{"compound": "low-density amorphous InGaZnO4 (5.24 g/cm³)", "system": "O atom (bonded to 3 In at 2.05 to 2.12 Å), no defects, quench #5", "method": "DFT (r2SCAN)", "remark": "such values missed their lab check; a learned potential made the glass", "quadrupole coupling C_Q of ¹⁷O [MHz]": 2.72, "field-gradient asymmetry η": 0.26}